Computed values

At the BKS (force field) level, quartz (silicon(IV) oxide) (P3221, No. 154) (+1.5% strain applied along the [0001] axis) shows a strain energy per atom of 0.902 meV atom⁻¹ and a uniaxial stress (+ tensile, − compressive) of 1.500 GPa.

At the DFT (PBE) level, ordered YSc0.5In0.5N2 (Pmmm, No. 47) shows a formation energy of -1.21 eV atom⁻¹.

According to PET-OMAD-S (machine-learned potential), PdZnPb8 (C222, No. 21) (+1.6% biaxial strain parallel to (010)) has a volume of 28.0 Å^3/atom.

According to revPBE, ordered MgS0.5Se0.5 (P-4m2, No. 115) has a conduction-band effective mass of 0.23 mₑ.

At the DFT (PBE) level, Pd3Co3Si2 (Pmmm, No. 47) shows a density of states N(E) averaged over approximately E_F ± 0.2 eV of 0.903 states/eV per atom, a near-E_F spin polarization of -69.62 % and a highest spin magnetic moment among all atomic sites of 1.399 Bohr magnetons.

At the DFT (PBE) level, a sheet of HfTaSe4 (-2% uniaxial strain in its plane, at right angles to a shortest lattice vector) shows a length of lattice vector a of 3.632 Å, a lattice constant b of 6.165 Å, an average nearest-neighbor distance of 2.622 Å, a z_max − z_min of the atomic positions of 3.282 Å, a shortest Ta nearest-neighbour distance of 2.607 Å and a longest Ta bond length in the first coordination shell of 2.628 Å.

At the DFT (PBE) level, Bi7Sb (R3m, No. 160) shows a volume of 36.4 Å^3/atom.

At the PBE+D3(BJ) level, TiSnTe4 (P2/m, No. 10) (-1% strain applied along the [010] axis) shows a density of states N(E) averaged over approximately E_F ± 0.2 eV of 0.529 states/eV per atom, a strain energy per atom of 0.609 meV atom⁻¹ and a uniaxial stress (+ tensile, − compressive) of -0.601 GPa.

At the PET-MAD-S 1.6 (machine-learned potential) level, Pb2InN (Cmcm, No. 63) (remark: without LO-TO splitting) shows a maximum zone-center phonon frequency (no LO-TO splitting) of 304 cm-1.

At the hybrid DFT (HSE06) level, ordered Ta0.5Nb0.5VO5 (Pm, No. 6) shows a calculated VBM–CBM gap of 3.09 eV.

At the GW (G0W0@PBE) level, wurtzite aluminium nitride (P63mc, No. 186) shows a calculated lowest direct band-gap energy E_dir of 5.582 eV. Experiment gives it a band gap of 6.2 eV (2H, 300 K).

At the DFT (PBE) level, Cu3Cl2Br (Immm, No. 71) shows a density ρ of 5.279 g cm⁻³, an average nearest-neighbor distance of 2.551 Å, a length of lattice vector a of 3.697 Å, a lattice constant b of 5.269 Å, a c-axis lattice parameter of 11.03 Å and a mean distance d_avg of the 6 nearest atoms from the Cu site of 2.617 Å.

At the PET-OMat-S (machine-learned potential) level, a sheet of NdLaBr4 (+3% biaxial strain in its plane) shows a strain energy per atom of 16.81 meV atom⁻¹ and an average in-plane stress (tensile positive) of 1.853 N/m.

At the vdW-DF level, CoPtNi2 (R-3m) shows a density of states N(E) averaged over approximately E_F ± 0.2 eV of 1.332 states/eV per atom, a mean Fermi speed of 2.891 10⁵ m/s, a near-E_F spin polarization of -73.01 % and a highest spin magnetic moment among all atomic sites of 1.787 Bohr magnetons.

At the mBJ level, ordered Mg2Ge0.5Si0.5O4 (P3m1, No. 156) shows a calculated lowest direct band-gap energy E_dir of 6.295 eV.

According to DFT (PBE), Pt3Ni3GeSi2 (I-4m2) (+1.5% biaxial strain in the (001) plane) has a density of states N(E) averaged over approximately E_F ± 0.2 eV of 0.385 states/eV per atom, a strain energy per atom of 4.690 meV atom⁻¹ and an average in-plane stress (tensile positive) of 3.007 GPa.

According to DFT (PBEsol), Zn2Al3 (C2/m, No. 12) has a volume of 15.5 Å^3/atom.

At the optB86b-vdW level, AuNbCSn (P3m1) (at 0.5 GPa) (remark: doubtful) shows a density of states N(E) averaged over approximately E_F ± 0.2 eV of 0.520 states/eV per atom.

At the DFT (r2SCAN) level, Na3Y3Se5S (Cm) (at 1 GPa) shows a volume of 24.5 Å^3/atom.

According to PBE+D3(BJ), MoReS2Se2 (P-6m2, No. 187) has a density of states N(E) averaged over approximately E_F ± 0.2 eV of 0.383 states/eV per atom.

According to DFT (r2SCAN), ordered Sn0.5Si0.5C (P-4m2, No. 115) (remark: doubtful: it includes the strain energy of another functional's geometry) has a formation energy of 0.28 eV atom⁻¹.

According to DFT (PBEsol), elpasolite cesium sodium yttrium fluoride has a calculated lowest direct band-gap energy E_dir of 7.081 eV.

According to SCAN, Sr3FeN3 (P63/m, No. 176) has a net spin moment of 0.00 μ_B/atom.

According to CHGNet 0.3.0 (machine-learned potential), a sheet of TaS2 (-1.6% biaxial strain in its plane) has a wavenumber of the lowest-lying optical phonon at the Brillouin zone centre (negative if imaginary) of 149.6 cm-1.